{"compound": "triclinic C11H16ClNO2", "space_group": "P-1, triclinic", "method": "r²SCAN+rVV10", "nitrogen 2p occupation number per atom": 3.1, "band center ε_2p − E_VBM of occupied N states [eV]": -6.28, "chlorine 3p occupation number per atom": 5.7, "band center ε_3p − E_VBM of occupied Cl states [eV]": -0.29}
{"compound": "orthorhombic ReGdB4", "space_group": "Pbam, orthorhombic", "method": "r2SCAN meta-GGA", "boron 2p occupation number per atom": 2.5, "occupied B 2p band centre relative to E_F [eV]": -4.90}
{"compound": "orthorhombic Ni3Mn", "space_group": "Cmmm, orthorhombic", "method": "r2SCAN meta-GGA", "manganese 3d occupation number per atom": 5.7, "occupied Mn 3d band centre relative to E_F [eV]": -2.62, "nickel 3d occupation number per atom": 8.8, "occupied Ni 3d band centre relative to E_F [eV]": -2.20}
{"compound": "hexagonal NbZrB4", "space_group": "P6/mmm, hexagonal", "method": "r2SCAN meta-GGA", "zirconium 4d occupation number per atom": 3.0, "occupied Zr 4d band centre relative to E_F [eV]": -4.14, "niobium 4d occupation number per atom": 4.1, "occupied Nb 4d band centre relative to E_F [eV]": -4.48, "boron 2p occupation number per atom": 2.5, "occupied B 2p band centre relative to E_F [eV]": -5.67}
{"compound": "monoclinic AgCuRb4P2", "space_group": "C2/m, monoclinic", "method": "r²SCAN+rVV10", "rubidium 4p occupation number per atom": 6.0, "band center ε_4p − E_VBM of occupied Rb states [eV]": -12.28, "copper 3d occupation number per atom": 9.8, "band center ε_3d − E_VBM of occupied Cu states [eV]": -2.05, "silver 4d occupation number per atom": 9.8, "band center ε_4d − E_VBM of occupied Ag states [eV]": -4.35}
{"compound": "triclinic C4H6N4O7", "space_group": "P-1, triclinic", "method": "r²SCAN+rVV10", "carbon 2p occupation number per atom": 2.5, "band center ε_2p − E_VBM of occupied C states [eV]": -4.99, "hydrogen 1s occupation number per atom": 0.6, "band center ε_1s − E_VBM of occupied H states [eV]": -5.59, "oxygen 2p occupation number per atom": 4.3, "band center ε_2p − E_VBM of occupied O states [eV]": -3.84}
{"compound": "Na2EuIO6", "space_group": "P21/c", "method": "r2SCAN meta-GGA", "europium 5d occupation number per atom": 1.2, "band center ε_5d − E_VBM of occupied Eu states [eV]": -3.25, "europium 4f occupation number per atom": 6.2, "band center ε_4f − E_VBM of occupied Eu states [eV]": -1.03, "iodine 5p occupation number per atom": 1.4, "band center ε_5p − E_VBM of occupied I states [eV]": -6.18}
{"compound": "monoclinic Ba2SiO2S2", "space_group": "P21/m, monoclinic", "method": "r2SCAN meta-GGA", "barium 5p occupation number per atom": 5.9, "band center ε_5p − E_VBM of occupied Ba states [eV]": -11.54, "silicon 3p occupation number per atom": 1.3, "band center ε_3p − E_VBM of occupied Si states [eV]": -4.32, "oxygen 2p occupation number per atom": 5.2, "band center ε_2p − E_VBM of occupied O states [eV]": -2.69}
{"compound": "Gd2Cl3", "space_group": "C2/m", "method": "r²SCAN+rVV10", "gadolinium 5d occupation number per atom": 1.8, "band center ε_5d − E_VBM of occupied Gd states [eV]": -2.48, "gadolinium 4f occupation number per atom": 7.0, "band center ε_4f − E_VBM of occupied Gd states [eV]": -5.93, "chlorine 3p occupation number per atom": 5.4, "band center ε_3p − E_VBM of occupied Cl states [eV]": -5.59}
{"compound": "tetragonal Ni2LaGeP", "space_group": "I4mm, tetragonal", "method": "r2SCAN meta-GGA", "germanium 4s occupation number per atom": 1.4, "occupied Ge 4s band centre relative to E_F [eV]": -9.10, "germanium 4p occupation number per atom": 2.9, "occupied Ge 4p band centre relative to E_F [eV]": -3.42, "phosphorus 3p occupation number per atom": 3.7, "occupied P 3p band centre relative to E_F [eV]": -4.38}
{"compound": "rhombohedral UBa3TlS6", "space_group": "R-3c, rhombohedral", "method": "r²SCAN+rVV10", "uranium 5f occupation number per atom": 2.8, "band center ε_5f − E_VBM of occupied U states [eV]": -1.04, "sulfur 3p occupation number per atom": 4.9, "band center ε_3p − E_VBM of occupied S states [eV]": -1.99}
{"compound": "BaNiRhAs2", "space_group": "I-4m2", "method": "r2SCAN meta-GGA", "barium 5p occupation number per atom": 6.0, "occupied Ba 5p band centre relative to E_F [eV]": -14.05, "nickel 3d occupation number per atom": 8.9, "occupied Ni 3d band centre relative to E_F [eV]": -2.06, "rhodium 4d occupation number per atom": 8.4, "occupied Rh 4d band centre relative to E_F [eV]": -3.16}